First-principles data

According to r2SCAN+D3(BJ), In_Mg (site 3 of 3) in Mg-Pd-Sn compound Mg5Pd4Sn (P4/mmm, tetragonal) (1 in 20) has a density of states within about 0.4 eV of the Fermi level of 0.305 states/eV per atom.
According to r²SCAN, B2 RhGa (Pm-3m, cubic) has a density of states within about 0.4 eV of the Fermi level of 0.433 states/eV per atom.
According to HSEsol, neutral v_Sr in Sr-Pt-Zn compound Sr3Pt4Zn4 (I-42m, tetragonal) (33-atom cell) has a density of states within about 0.4 eV of the Fermi level of 0.301 states/eV per atom.
According to HISS, neutral Zn_Sr in Sr-Zn-In-Ga compound SrZn2InGa (I4mm, tetragonal) (25-atom cell) has a density of states within about 0.4 eV of the Fermi level of 0.292 states/eV per atom.
At the r²SCAN level, lead cadmium telluride (PbCd4Te5) (I4/m, tetragonal) shows a density of states within about 0.4 eV of the Fermi level of 0.225 states/eV per atom.
At the rSCAN level, C14 YOs2 shows a density of states within about 0.4 eV of the Fermi level of 0.865 states/eV per atom.
At the r²SCAN level, Mo substituting for In in L12 Pt3In (Pm-3m) (1 in 8) shows a density of states within about 0.4 eV of the Fermi level of 0.570 states/eV per atom.
At the GGA-PBEsol level, C_N in scandium hafnium nitride (ScHfN2) (P6_3/mmc, hexagonal) (1 in 16) shows a density of states within about 0.4 eV of the Fermi level of 0.247 states/eV per atom.